[r2SCAN] amorphous In-Ga-Zn oxide (In:Ga:Zn = 3:1:1), O atom (bonded to 3 In; 2.85 Å from the defect) at an O vacancy holding two H (charge 0; as two H on metals; the missing O was bonded to 1 In and 2 Ga; nearest metals Ga at 2.0 Å, Ga at 2.2 Å, In at 2.7 Å, In at 3.4 Å and In at 3.6 Å) (remark: such values missed their lab check; a learned potential made the glass): ¹⁷O quadrupolar coupling constant C_Q = 4.73 MHz, quadrupolar asymmetry parameter η_Q = 0.27
[HSE06 ΔSCF on r2SCAN+rVV10 geometries] amorphous SiO2 bearing 2.1 trimethylsiloxy (OSiMe3) groups and 2.1 OH per nm², C atom (in C5H9N2, which has no bond to the surface; bonded to 3 H and N; C-N 1.46 Å) of reacted 1,3-dimethylimidazol-2-ylidene (turned into C5H9N2 (with H from the slab, with no bond to the surface)), coverage 0.69 per nm² (remark: not checked against measurements; one small patch, and a learned potential made the glass; the surface is metastable, as it has a lower form; other products may be lower): core-level C 1s binding-energy shift (relative to C bonded to 3 H and N in gaseous IMe) = 0.03 eV
[HSE06 ΔSCF on r2SCAN+rVV10 geometries] HfO2(-111) (monoclinic, fluorinated, F coverage 18.3 nm⁻²), C atom (bonded to 3 F and C; one of 2 alike) of intact adsorbed hexafluoroacetylacetone (enol), coverage 0.76 per nm² (remark: not checked against measurements; the surface is metastable, as it has a lower form; a bond of the surface opens): C 1s BE shift relative to the free Hhfac molecule (C bonded to 3 F and C), 2-atom average = -0.22 eV
[LAK on r2SCAN geometries] amorphous indium gallium oxide with an atomic In:Ga ratio of 3:1, O atom (bonded to 3 In and 1 Ga; 3.32 Å from the defect) at interstitial H (charge +1; as a hydroxyl; nearest metals In at 2.7 Å, In at 2.7 Å, In at 2.8 Å, Ga at 3.1 Å and In at 3.5 Å) (remark: such values missed their lab check; a learned potential made the glass): ¹⁷O quadrupolar coupling constant C_Q = 2.62 MHz
[ωB97M-V/SMD//B3LYP-D4] W-O bond breaking by HF2⁻(aq) in WO3 modeled as a WO2(OH)-OWO2OH cluster, 1 further explicit water, etchant at 1 mol/L, a path on which the metal first binds the new group (remark: this method missed its lab check; the metal has fewer neighbors than in many solids, so may react far more easily than its film; the metal may hold too few waters; with so few waters the barrier may be far off; ωB97M-V's barriers on metals are below measured ones; forms with a further bridge, which can be much lower, were left out): gas-phase electronic component of the free-energy barrier at 25 °C = 8.5 kJ/mol, continuum solvation correction ΔΔG_solv to the free-energy barrier at 25 °C = 39.7 kJ/mol, ZPE part of the Gibbs barrier (25 °C) = -7.7 kJ/mol, thermal enthalpy part of the Gibbs energy barrier at 25 °C = -1.6 kJ/mol, entropic contribution (−TΔS‡) to the Gibbs free energy of activation at 25 °C = -0.5 kJ/mol
[binary-encounter-Bethe (BEB) theory on G0W0 levels//ωB97X-D3(BJ)] gaseous Rh(NH2), name: amidorhodium (remark: not checked against measurements): peak value of the total electron ionisation cross-section Q_ion = 11.5 Å², energy of the electron-impact ionisation cross-section maximum = 70 eV
[r2SCAN on HSE06 geometries] alpha-Al2O3, nitrogen substitutional on oxygen neighboring a fluorine substitutional on oxygen, charge -1, spin 1/2, about C1 symmetry, nucleus: O with 4 Al at 1.86 to 1.90 Å, 1.87 Å from the atom with the most spin (remark: this charge is never the stable one; in a test radical the isotropic part was over 25% off the all-electron value): ¹⁷O isotropic hyperfine coupling constant = -106 MHz, ¹⁷O dipolar hyperfine coupling T (A∥ = a_iso + 2T) = -6.50 MHz
[r2SCAN] amorphous oxide with a metal composition of In:Ga:Zn = 2:3:1, 19 O atoms (those within 4 Å of the defect) at an O vacancy with one H 2.9 Å away (charge -1; as H on metal; the missing O was bonded to 1 In and 2 Ga; the metals nearest to the vacant site are Ga at 1.4 Å, Ga at 1.6 Å, In at 2.2 Å, Ga at 2.8 Å and Ga at 3.5 Å) (remark: not checked against measurements; a learned potential made the glass; metals trap two of the electrons, and in HSE06 such forms are almost never as stable as charge +1; without the cell's charged background, about 0.2 eV higher per unit of positive charge): initial-state ⟨E_B(defect) − E_B(no defect)⟩ for the O 1s level of the same atoms = -0.16 eV
[rev-vdW-DF2] the reaction Sc(N(CH3)2)3* → Sc(CH3NCH2)(N(CH3)2)2* + H* on Al/Sc-terminated Al3Sc(111) precovered with 10.3 H per nm², 2.03 nm² cell (remark: this method missed its lab check on clean surfaces' barriers): apparent activation energy relative to the gas-phase reactant = -1.05 eV, difference in gas-referenced transition-state energy between the covered and clean surfaces (covered − clean) = 0.96 eV
[TASK] substitutional Si at the Ga dangling-bond site (three N neighbours) near the interface between SiO2 and the polar faces of Al0.25Ga0.75N, 0.5 Å into the Al0.25Ga0.75N from interface 1, the metal face, (0001), of Al0.25Ga0.75N against SiO2 (remark: one site in one model; a nearby site is lower; a lower state of another sort isn't counted; the same calculation in HSE06 missed its lab check): +2/+1 trap level above the Al0.25Ga0.75N valence band edge = 1.58 eV
[r2SCAN+rVV10] hydroxylated bixbyite In2O3(111), with 3.4 bridging OH per nm², reaction O-H* + InMe2(dmp) → O-InMe(dmp)* + CH4 (first ligand exchange; dmp = 3-dimethylaminopropyl), 1.78 nm² cell: transition-state interatomic distance of the H–C bond made in the reaction = 1.38 Å, transition-state interatomic distance of the In–O bond made in the reaction = 3.48 Å, d(O–H) at the TS (bond cleaved) = 1.27 Å, d(In–C) at the TS (bond cleaved) = 2.50 Å, lower bound on the imaginary frequency of the transition state = 1208 cm^-1
[PBEsol] rutile TiO2 with 1 Ti replaced by Ga and 1 interstitial lithium in a supercell of 16 formula units, lowest arrangement found, stress-free, space group Cm, the ideal rutile cell's axes a ≤ b, single domain at 0 K and fixed strain (remark: the same calculation in r2SCAN+rVV10 missed its lab check; the rutile cell can't hold a distortion that may lower it; undoped rutile TiO2 comes out much too soft): large-signal ε_r (E ∥ c, ±1 MV/cm) = 165, induced polarisation along the c axis at 1 MV/cm = 14.55 μC/cm2, energy stored per unit volume in a 1 MV/cm field parallel to c = 7.18 J/cm³
[HISS] Ga DB (N_3 back-bonds) with added H, Si3N4 on polar GaN, near-interface, 0.6 Å into the GaN from interface 1, the Ga face, (0001), of GaN against Si3N4 (remark: one site in one model; a lower structure may be missing; not checked against measurements): ΔE(passivation) with H2 molecules as the source or sink of atoms, for ε_F at midgap in GaN (negative values exothermic) = -0.22 eV
[r2SCAN] amorphous gallium zinc oxide with an atomic Ga:Zn ratio of 5:1, Ga atom (bonded to 4 O; 2.64 Å from the defect) at interstitial H (charge -1; as a hydroxyl; nearest metals Ga at 2.4 Å, Ga at 2.6 Å, Zn at 2.7 Å, Ga at 3.0 Å and Ga at 3.2 Å) (remark: not checked against measurements; a learned potential made the glass; metals trap two of the electrons; includes a lasting rearrangement of the glass; without the cell's charged background, about 0.2 eV higher per unit of positive charge; with the core hole its sign may differ): initial-state chemical shift of the Ga 1s binding energy from its mean in the defect-free film = 0.17 eV, initial-state ΔBE(Ga 1s) vs. the same atom without the defect = 0.10 eV
[ωB97M-V with measured sublimation enthalpies and rev-vdW-DF2's formation energy of the solid] reaction 5 Ti(CH3)2Cp2(g) + 6 Si2Cl6(g) + 20 H2(g) → Ti5Si3(s) + 9 SiCl4(g) + 30 C2H4(g) (remark: this method missed its lab check): Δ_rH(298 K) = 3.42 eV
[PBEsol ΔSCF on r2SCAN+rVV10 geometries] bare NiSi(010), in the setting Pnma, whose b is the shortest axis, Cl atom (in Cl4W; bonded to W, and to Si of the surface) of reacted WCl5 (split into Cl4W (on Ni and Si) and Cl (on Si)), coverage 0.89 per nm² (remark: not checked against measurements; the thin slab distorts; the surface is metastable, as it has a lower form; other products may be lower): BE(Cl 2p3/2) + Φ(adsorbate-free surface) − BE(Cl 2p3/2, Cl bonded to H in HCl gas) = -3.49 eV
[DD-PBE0 on HSE06 geometries] rutile SnO2 (No. 136), iridium substitutional on tin, charge +1, spin 1, about D2h symmetry: total net spin on iridium atoms = 1.22 electrons, total net spin on oxygen atoms = 0.78 electrons, total net spin on tin atoms = 0.00 electrons
[r2SCAN+rVV10] single Cu adatom on Al(111) with 0.25 ML Si substituted into the top layer (remark: the adatom is metastable, as it's lower once it enters or rearranges the surface; it's partly embedded in the top layer; the added element's arrangement is assumed): closest Si separation at the energetically most favourable adsorption site = 2.20 Å, adatom height at the lowest-energy site, relative to the outermost atom of the clean surface = 0.97 Å, adatom local spin magnetic moment, magnitude, by Hirshfeld analysis at the energetically most favorable site = 0.00 μ_B
[RPBE//rev-vdW-DF2] Ru(0001) surface step CH3OH(a) → CH3O(a) + H(a) (1.9 MeCp/nm² preadsorbed), 1.59 nm² cell (remark: not checked against measurements): ΔE_rxn (species adsorbed separately) = -0.48 eV
[optB86b-vdW on r2SCAN geometries] Ta2AlC (No. 194), scandium diffusion via vacancies, starting from Sc on Al's site and a vacancy of Al, whose lowest pair has Sc moved to Ta's site (remark: not checked against measurements; the host rearranges differently round the pair and the lone vacancy): E_b(solute–vacancy), with E_b > 0 for attraction = 0.06 eV
[LC-ωPBE-D3(BJ)/SMD//B3LYP-D4] Mo-O bond breaking by HF2⁻(aq) in MoO3 modeled as a MoO2(OH)-OMoO2OH cluster, 2 further explicit waters, etchant at 1 mol/L, a path on which the metal first binds the new group (remark: this method missed its lab check; includes the metal's uptake of water; the metal may hold too few waters; forms with a further bridge, which can be much lower, were left out): G_rel of intermediate 3 (bond intact, new non-H2O ligand on metal, zero at separated reactants, 25 °C) = -31.4 kJ/mol, ΔG‡ of TS4 (Mo–O bond scission) measured from the separated reactants at 25 °C = -9.4 kJ/mol, Gibbs free energy change from the separated reactants to the product complex at 25 °C = -30.9 kJ/mol
[r2SCAN+rVV10] a free-standing (101) film of 6 cation layers cut from tetragonal (P42/nmc) HfO2, indexed on a 3.6 × 3.6 × 5.2 Å cell, with 2 H2O taken up on each face, doped with 1 La for Hf and 1 interstitial H per 45 Å² cell, dopants in the outermost cation layer at the face with the lower vacuum level before doping (remark: not checked against measurements; includes the doped film's leaving its phase; sensitive to the arrangement of H; the k-mesh can miss a band edge): ionisation energy at the face with the higher vacuum level before doping = 6.92 eV, ionisation energy at the face with the lower vacuum level before doping = 4.32 eV, electron affinity at the face with the higher pre-doping vacuum level = 3.80 eV, electron affinity at the face with the lower pre-doping vacuum level = 1.20 eV, calculated energy band gap (counting any surface states) = 3.12 eV
[r2SCAN molecular dynamics] clean Mo(100) surface after addition of 1.3 N/nm², recoil ejection of Mo from the surface, kick along the outward normal to the Mo atom, which has 9 Mo-Mo and 1 Mo-N bonds to the surface and lies 0.60 Å below the highest atom, 0.79 nm² cell at 0 K, one trajectory after a recoil of 6.792 eV: site-projected magnetic moment of the Mo (atomic spheres) at 169.25 fs = 4.51 μ_B, site-projected magnetic moment of the Mo (atomic spheres) at 222.58 fs = 4.55 μ_B
[rev-vdW-DF2] Zr(CH3O)(MeCp) adsorbed on Si-terminated ZrSi2(021) (axes c < a < b) (remark: this method missed its lab check): E_f (vs. Zr(s), CH4(g), H2O(g), H2(g)) = 2.94 eV
[PBEsol ΔSCF on r2SCAN+rVV10 geometries] bare GaAs(110), surface As atom (bonded to 2 Ga, and to O of the adsorbate; 1.2 Å above the adsorbate-free surface's top heavy atom) beside intact adsorbed O2, coverage 0.74 per nm² (remark: its lab check passed, but had no case like this; its calibration, in a metal, may not carry over; a bond of the surface opens): binding energy E_b of the arsenic 3d5/2 level with respect to the vacuum level of the surface without adsorbates (calibrated to one measured line) = 46.49 eV
[r2SCAN+rVV10 on rescaled r2SCAN geometries] Ni2Si (No. 62), He bound to the Ni vacancy, the lowest of the inequivalent Ni sites, He next to 5 Si and 8 Ni (remark: not checked against measurements; includes the vacancy's move to another kind of site): binding energy of interstitial helium to the vacancy excluding ZPE (positive for attraction) = 2.99 eV, trapping energy of interstitial helium at the vacancy (positive if trapping is favourable, including r2SCAN zero-point energy) = 3.01 eV
[PBEsol] Cl substitution for Al at the Al-terminated θ-CuAl2(001) ∥ N-terminated WC-type TaN(0001) CSL interface, one solute atom per 1.08 nm², matched at 3:15 surface cells, rotated by 15°, TaN strained by 0.1% and -3.7% (remark: the same calculation in r2SCAN missed its lab check; an idealized interface, with no sites tried inside the TaN; may depend strongly on the coverage; a lower, rearranged form isn't counted; the conductor would break within itself first; the fracture surfaces are metastable): Rice-Wang ΔW_sep per solute, solute retained on the cleaved CuAl2 surface (< 0 embrittling) = -1.92 eV
[transition-state theory on HSE06-D3(BJ)//r2SCAN+rVV10 with a CCSD(T) cluster correction] amorphous Si3N4 with 4.3 NH2 and 4.3 NH per nm², etch step (*N)3Si(NH2) + HCl(g) → (*N)3SiCl + NH3(g) (HCl replacing NH2), at the Si that starts bonded to N at 1.72, N at 1.75, N at 1.77 and N at 1.77 Å, whose 1.72 Å bond breaks, 1.16 nm² cell (remark: r2SCAN+rVV10 missed its lab check on barriers; a higher saddle may lie on the way; its edge-sharing tetrahedra may be unusually reactive; one patch of a glass that a learned potential made; one site of one small amorphous model; the saddle covers only a later part of the step; the surface is metastable, as it has a lower form): log₁₀ of the barrier-crossing rate (s⁻¹ per free site) from the gas phase at 250 °C and 1 Torr = -5.1, log₁₀ of the barrier-crossing rate (s⁻¹ per free site) from the gas phase at 600 °C and 1 Torr = -1.9, common logarithm of the rate coefficient in s⁻¹ for crossing the barrier from the adsorbed state at 25 °C = -18.2, common logarithm of the rate coefficient in s⁻¹ for crossing the barrier from the adsorbed state at 250 °C = -4.6, common logarithm of the rate coefficient in s⁻¹ for crossing the barrier from the adsorbed state at 600 °C = 2.6
[PBE0-D3(BJ)//ωB97X-D3(BJ)] gas-phase ion-pair formation e⁻ + WO(NMe2) → WO⁻ + NMe2⁺ (rearranged) + e⁻ (remark: not checked against measurements): thermochemical threshold at 0 K = 8.54 eV
[HSE06-D3(BJ)//r2SCAN+rVV10] bare monoclinic ZrO2(-111), reaction Ti(NMe2)4 → Ti(NMe2)3* + NMe2* (dissociative adsorption), 1.33 nm² cell: calculated E_LUMO − E_HOMO of the thin slab before the step (surface states counted) = 5.25 eV, vacuum-aligned highest occupied eigenvalue of the initial slab = -7.57 eV, vacuum-referenced LUMO level of the slab prior to the reaction = -2.32 eV, calculated E_gap (thin slab, incl. surface states, TS) = 3.38 eV, calculated thin-slab band gap including surface states with the products adsorbed = 3.15 eV
[HSE06] As_In defect near the interface between HfO2 and In-terminated InAs(001), 6.7 Å into the InAs from interface 2, the lower cation-terminated (001) face of InAs against HfO2, at a site bonded to 4 As (remark: one site in one model): total spin moment in charge state +2 = 0.00 μ_B, distance from the As atom to its nearest bonded neighbour, As, charge state +2 = 2.489 Å, IAO atomic charge of As for the defect in charge state +2 = 0.33 e
[optB86b-vdW] an antiparallel bilayer of CdI2-type CaBr2 in AbC AcB stacking, sites lettered from the bottom, anions in capitals (remark: not checked against measurements): Δφ (electrostatic potential in vacuum, above minus below) = -34.2 mV, rigid-layer shear mode frequency = 15.3 cm^-1, ω_LBM (rigid layers) = 29.5 cm^-1, ⟨φ⟩_top − ⟨φ⟩_bottom (layer averages of the electrostatic potential at the atoms) = -32.9 mV